First-principles data

## Ge₃N₄ (space group Pbcn, no. 60)
the learned potential PET-MAD, at its own relaxed structure and not DFT's results
MLIP-relaxed volume: 13.12 Å³/atom
MLIP formation energy (MLIP-relaxed structures): -0.073 eV/atom
ML-potential decomposition energy (negative if stable, all structures relaxed with the same potential): 84 meV/atom
lab value: Ge3N4 (phase not stated): formation enthalpy = -15.1 kcal/mol (298 K)

## FeRuO4 (space group Cmmm)
DFT-r2SCAN results
E_f: -1.33 eV/atom

## Ba₄Sc₃O₁₀ (space group I4/mmm, no. 139)
DFT-r2SCAN results
B0: 111 GPa

## Th2HfTaSb2 (space group Immm)
DFT-r2SCAN results
ρ_calc: 11.39 g/cm³
E_coh: 5.80 eV/atom
density of states at the Fermi level: 0.555 per eV per atom

## GaTi₃O₆ (space group P-1, no. 2)
r²SCAN+U results
E_f: -2.90 eV/atom

## Nb₈V₃N₁₂ (space group P-31m, no. 162)
DFT-r2SCAN results
maximum on-site magnetic moment: 1.52 μB
saturation magnetization: 0.00 T
Fermi-level spin polarization magnitude: 0.00 %
energetic preference for ferromagnetism over the lowest-lying alternative ordering: -93 meV per magnetic atom

## PdGeAs₂ (space group Pna2₁, no. 33)
r²SCAN+rVV10 results
volume per atom: 18.9 Å³/atom

## ErH₂(BH₄) (space group P-1, no. 2)
HSE06+D3 results
remark: 4f moments left out
net spin moment: 0.00 μB per atom

## TaO2(NO3) (space group Pnma)
r²SCAN+rVV10 results
ρ_calc: 4.74 g/cm³
energy relative to competing phases: 25 meV/atom
E_coh: 5.56 eV/atom

## Na₄B₂O₅ (space group C2/c, no. 15)
DFT-HSE06 results
calculated minimum direct band gap: 5.70 eV

## Ti₄GaB₆ (space group Pmmm, no. 47)
DFT-r2SCAN results
E_f: -0.97 eV/atom

## Cs2NiAs2 (space group Cmcm), (010) surface, no spin
DFT-r2SCAN results
valence band maximum below the vacuum level: 1.34 eV